We ran LDA on HfTe in P6_3mc, hexagonal and found that its energy relative to the P-6m2 structure is 573.5 meV/atom.